Simulation summary

A tellurium atom occupying a phosphorus lattice site (Te$_{\mathrm{P}}$) (9-fold site) in Pd$_2$P [Cmc2$_1$] (25% Te) was studied in HSE06, where its N(E) within ~0.4 eV of E$_F$ equals 0.254 states/eV per atom.

Neutral aluminum on the gallium site (Al$_{\mathrm{Ga}}$) (4-fold site) in Al$_4$Ga$_3$ZnCa$_2$ [P$\bar{4}$m2] (30-atom cell) was studied in HSE06, where its N(E) within ~0.4 eV of E$_F$ equals 0.204 states/eV per atom.

La substituting for Ba in BaPt3 [R-3m] (1 in 8) was studied in r²SCAN, where its N(E) within ~0.4 eV of E$_F$ equals 0.460 states/eV per atom.

A neutral vacancy on the cobalt sublattice (V$_{\mathrm{Co}}$) in AlCu$_6$Co [P4/mmm] (32-atom cell) was studied in r²SCAN, where its N(E) within ~0.4 eV of E$_F$ equals 0.359 states/eV per atom, its spin polarisation in the vicinity of the Fermi level equals -6.38 % and its highest spin moment of any atom equals 1.914 μB.

A nickel atom occupying a palladium lattice site (Ni$_{\mathrm{Pd}}$) in PdLa$_2$As$_2$ [P6$_3$/mmc] (1 in 6) was studied in PBEsol, where its N(E) within ~0.4 eV of E$_F$ equals 0.281 states/eV per atom.

Pd substituting for Mn (next to 6 Al and 6 Mn) in γ2-Mn5Al8 [R3m] (1 in 10) was studied in rVV10, where its N(E) within ~0.4 eV of E$_F$ equals 0.781 states/eV per atom, its spin polarisation in the vicinity of the Fermi level equals -10.99 %, its total spin magnetic moment of the cell equals 18.05 μB and its highest spin moment of any atom equals 2.437 μB.

C substituting for N (site 2 of 6) in HfZrTi4N6 [P3m1] (1 in 24) was studied in HSE06, where its N(E) within ~0.4 eV of E$_F$ equals 0.305 states/eV per atom.

A neutral vacancy on the palladium sublattice (V$_{\mathrm{Pd}}$) (10-fold site) in Bi$_2$InPd$_7$Te$_2$ [I4/mmm] (24-atom cell) was studied in PBEsol, where its N(E) within ~0.4 eV of E$_F$ equals 0.434 states/eV per atom.

Within PBEsol, Pt$_2$MoNb$_5$ [P$\bar{4}$m2] is found to have a N(E) within ~0.4 eV of E$_F$ of 1.089 states/eV per atom and a mixing enthalpy with respect to Pm$\bar{3}$n Mo$_3$Pt and Pm$\bar{3}$n Nb$_3$Pt of -0.616 meV per atom.

A lead atom occupying a zirconium lattice site (Pb$_{\mathrm{Zr}}$) (site 2 of 2) in Zr$_3$SiO [Cmcm] (16.7% Pb) was studied in TM, where its N(E) within ~0.4 eV of E$_F$ equals 0.540 states/eV per atom.

Within BEEF-vdW, Co substituting for Al in B20 PtAl [P213] (1 in 16) is found to have a N(E) within ~0.4 eV of E$_F$ of 0.344 states/eV per atom, a spin polarisation in the vicinity of the Fermi level of -12.87 %, a total spin magnetic moment of the cell of 2.401 μB and a highest spin moment of any atom of 1.864 μB.

Within vdW-DF2, Hf$_4$C$_2$SO [C2/m] is found to have a N(E) within ~0.4 eV of E$_F$ of 0.264 states/eV per atom.

Within HSE06, a neutral In vacancy (site 2 of 5) in La2CuIn7 [P4mm] (30-atom cell) is found to have a N(E) within ~0.4 eV of E$_F$ of 0.307 states/eV per atom.

Within r²SCAN+SOC, L12 TaRh3 [Pm-3m] is found to have a N(E) within ~0.4 eV of E$_F$ of 0.576 states/eV per atom.

Within r²SCAN+SOC, Ga3Al3N4As2 [P3m1] is found to have a N(E) within ~0.4 eV of E$_F$ of 0.089 states/eV per atom.

Within PBEsol, W substituting for Sc in SrMgSc2Au4 [R-3m] (1 in 8) is found to have a N(E) within ~0.4 eV of E$_F$ of 0.608 states/eV per atom.

Ga$_{11}$Co$_8$Ca$_4$Ge [Imm2] was studied in r²SCAN+rVV10, where its N(E) within ~0.4 eV of E$_F$ equals 0.609 states/eV per atom.

Sn$_2$Mn [I4/mcm] was studied in r²SCAN, where its N(E) within ~0.4 eV of E$_F$ equals 0.587 states/eV per atom, its spin polarisation in the vicinity of the Fermi level equals -36.07 % and its highest spin moment of any atom equals 3.771 μB. When Sn2Mn (I4/mcm) is measured, the ordered moment is 2.33 μB (for Mn).

TaSi$_2$ [P3$_1$12] was studied in GAM, where its N(E) within ~0.4 eV of E$_F$ equals 0.324 states/eV per atom.

Within PBEsol, Ni substituting for Co (8-fold site) in FeCo4Ga3 [R-3m] (1 in 16) is found to have a N(E) within ~0.4 eV of E$_F$ of 0.595 states/eV per atom, a spin polarisation in the vicinity of the Fermi level of -1.77 %, a total spin magnetic moment of the cell of 21.54 μB and a highest spin moment of any atom of 2.774 μB.

Within mBEEF, ZnCaGe [P$\bar{6}$m2] is found to have a N(E) within ~0.4 eV of E$_F$ of 0.238 states/eV per atom.

A gallium atom occupying an aluminum lattice site (Ga$_{\mathrm{Al}}$) (8-fold site) in Al$_3$AgCo [P3m1] (1 in 18) was studied in PBEsol, where its N(E) within ~0.4 eV of E$_F$ equals 0.317 states/eV per atom.

Within MS1, Cr substituting for Al in NiAs-type AlP [P63/mmc] (1 in 18) is found to have a N(E) within ~0.4 eV of E$_F$ of 0.121 states/eV per atom, a spin polarisation in the vicinity of the Fermi level of 6.17 %, a total spin magnetic moment of the cell of 2.95 μB and a highest spin moment of any atom of 2.842 μB.

Within LDA, a nickel atom occupying a copper lattice site (Ni$_{\mathrm{Cu}}$) (next to 6 Co and 6 Cu) in Cu$_4$Co$_3$ [R$\bar{3}$m] (25% Ni) is found to have a N(E) within ~0.4 eV of E$_F$ of 1.048 states/eV per atom, a spin polarisation in the vicinity of the Fermi level of -58.59 %, a total spin magnetic moment of the cell of 5.136 μB and a highest spin moment of any atom of 1.546 μB.

Within HSE12s, a gold atom occupying a nickel lattice site (Au$_{\mathrm{Ni}}$) (next to 4 Cu, 1 Sb and 3 Sn) in Sn$_2$Cu$_3$Ni$_6$Sb [P$\bar{3}$m1] (1 in 24) is found to have a N(E) within ~0.4 eV of E$_F$ of 0.335 states/eV per atom.

A neutral vacancy on the palladium sublattice (V$_{\mathrm{Pd}}$) (site 5 of 7) in BiCuPd$_{14}$ [Amm2] (32-atom cell) was studied in PBEsol, where its N(E) within ~0.4 eV of E$_F$ equals 1.322 states/eV per atom.

Within PBEsol, a phosphorus atom occupying an oxygen lattice site (P$_{\mathrm{O}}$) (6-fold site) in TaCa$_6$O$_8$ [I4/mmm] (1 in 16) is found to have a N(E) within ~0.4 eV of E$_F$ of 0.235 states/eV per atom.

Within vdW-DF2, a mercury atom occupying an aluminum lattice site (Hg$_{\mathrm{Al}}$) in L21 AlCu$_2$Ti (1 in 8) is found to have a N(E) within ~0.4 eV of E$_F$ of 0.456 states/eV per atom.

Ti4CrCN4 [R3m] was studied in r²SCAN+rVV10, where its N(E) within ~0.4 eV of E$_F$ equals 0.321 states/eV per atom, its spin polarisation in the vicinity of the Fermi level equals -2.58 % and its highest spin moment of any atom equals 2.449 μB.

Within r²SCAN, a gallium atom occupying an aluminum lattice site (Ga$_{\mathrm{Al}}$) in AlPd$_3$ [P4/mbm] (1 in 8) is found to have a N(E) within ~0.4 eV of E$_F$ of 0.546 states/eV per atom.

Within HISS, a neutral Mo vacancy in W3Mo3Al2 [R32] (32-atom cell) is found to have a N(E) within ~0.4 eV of E$_F$ of 0.358 states/eV per atom.

Within HSE06, Pt$_3$Mg$_2$Si [R$\bar{3}$m] is found to have a N(E) within ~0.4 eV of E$_F$ of 0.204 states/eV per atom.